DFT (PBEsol) gives SnMgSiGeN4 (Cm) (+2% biaxial strain in the (001) plane) a computed min. direct gap of 1.656 eV.